Calculated properties

- Ta₃Mn₃Ir₃Al₂Tl (Imm2), -1.5% (001) biaxial strain: r2SCAN+rVV10+SOC V/N 14.3 A^3/atom
- In2Ga2PAs3 (R3m): r2SCAN+D4 V/N 24.7 A^3/atom